We ran r2SCAN ΔSCF on HSE06 geometries on a Si atom (bonded to 4 N at 1.71 to 1.78 Å; 5.1 Å into the amorphous Si3N4 from the interface) in a stack of SiO2 on Si3N4 (model 2) (remark: atoms' shifts narrowly missed their lab check; one small model of the interface; the frozen core made Si's shifts 12% too large in test molecules) and found that its Si 2p core-level shift with respect to the mean binding energy in the a-Si3N4 interior is -0.03 eV.